Computed values

ωB97X-D3(BJ) run on gaseous TeOF2⁻, doublet, anion of: difluorooxotellurium finished: Te–O separation = 1.799 angstrom, r(Te-F) (center to ligand) = 2.062 angstrom, θ(F–Te–F) = 171 deg, minimum F-Te-O angle = 94 deg, max. bond angle F-Te-O = 95 deg
LAK ΔSCF on r²SCAN geometries run on amorphous InGaZnO4 of low density (5.53 g/cm³), In atom (with a share of the trapped electrons; neighbours O at 2.06, 2.13, 2.29 and 2.40 Å; nearest metal In at 2.76 Å; 2.03 Å from the defect) at an O vacancy (charge 0; the missing O was bonded to 4 In; nearest metals In at 2.0 Å, In at 2.1 Å, In at 2.5 Å, In at 2.5 Å and Ga at 3.5 Å) (remark: not checked against measurements; a learned potential made the glass) finished: indium 3d core-level binding energy minus its mean value in the film without defects = -0.34 eV
rev-vdW-DF2//r²SCAN+rVV10 run on EtCOOH adsorbed on fluorinated monoclinic HfO2(-111), with 18.3 F per nm², coverage 0.76 per nm², intact (remark: not checked against measurements; the surface is metastable, as it has a lower form; a bond of the surface opens) finished: adsorption energy, defined as E(adsorbate/surface) − E(surface) − E(free adsorbate) = -1.27 eV
transition-state theory on rev-vdW-DF2//r²SCAN+rVV10 run on hydroxylated MgO(111), with 13.1 bridging OH per nm², reaction O-Mg(C5H5)* + H2O → O-Mg(OH)* + CpH (co-reactant's ligand exchange; following O-H* + MgCp2 → O-Mg(C5H5)* + CpH; the grafted Mg is bonded to one O and two OH of the surface), 0.91 nm² cell (remark: r2SCAN+rVV10 missed its lab check on barriers; a lower path may exist; the products lie above the transition state) finished: log k (base 10, s⁻¹) referenced to the adsorbed state, T = 300 °C = 6.4, log k (base 10, s⁻¹) referenced to the adsorbed state, T = 400 °C = 7.4
LAK on r²SCAN geometries run on amorphous 2:1:2 indium-gallium-zinc oxide, In atom (neighbours O at 2.14, 2.16, 2.16, 2.23 and 2.27 Å; H at 1.92 Å; nearest metal Zn at 3.08 Å; 1.92 Å from the defect) at an O vacancy holding one H (charge -1; as H on metal; the missing O was bonded to 2 In and 2 Zn; nearest metals Zn at 2.0 Å, In at 2.1 Å, In at 2.3 Å, Zn at 2.4 Å and Ga at 2.7 Å) (remark: such values missed their lab check, which had only other elements; a learned potential made the glass; it may ionize in a larger cell; metals trap two of the electrons, and in HSE06 such forms are almost never as stable as charge +1) finished: C_Q(¹¹⁵In) = 183 MHz, EFG asymmetry parameter η = 0.85
ωB97M-V//ωB97X-D3(BJ) run on the gas-phase dissociation SnFBr → SnF + Br (remark: not checked against measurements) finished: dissociation energy at 0 K = 3.38 eV
HSE06-D3(BJ)//r²SCAN+rVV10 run on OH-terminated amorphous SiO2 (4.1 OH nm⁻²), bis(tert-butylimido)bis(dimethylamido)molybdenum adsorbed on a full inhibitor layer of (dimethylamino)trimethylsilane (bound by SiMe3(NMe2) + H* → SiC3H9* + C2H7N; 2.8 per nm²), slab cell with a surface area of 1.45 nm² (remark: not checked against measurements; one patch of a glass that a learned potential made; the slab has a lower form) finished: non-dissociative adsorption energy (negative if bound) = -0.73 eV
LC-ωPBE-D3(BJ)/SMD//B3LYP-D4 run on aqueous cleavage of the Ga-O bond of [Ga(OH)3-OSi(OH)3]⁻ (a cluster model of a silicate of Ga) by acid hydrolysis with H3O⁺, hydrolysis reaction, 3 additional explicit waters, etchant concentration 1 mol/L (remark: this method missed its lab check; the change with temperature is unreliable; the metal has fewer neighbors than in many solids, so may react far more easily than its film; the metal may hold too few waters; ωB97M-V's barriers on metals are below measured ones; forms with a further bridge, which can be much lower, were left out) finished: per-bond log10 TST rate (rate in s⁻¹) for 1 M etchant at T = 80 °C = 7.6, per-bond log10 TST rate (rate in s⁻¹) for 1 M etchant at T = 160 °C = 7.7